Calculated properties

Co (space group Fm-3m), adsorbed atomic O on the (111) surface, unreconstructed, with the B step (close-packed, with a triangular microfacet), on the vicinal (332) surface with terraces 11.3 Å wide, one O per 7.3 Å of step, with O at the step, in an fcc hollow, bonded to 2 Co of the step's edge and 1 Co of the terrace / PBEsol (remark: converged only to about 0.04 eV) / change in the work function from the clean surface's: 0.25 eV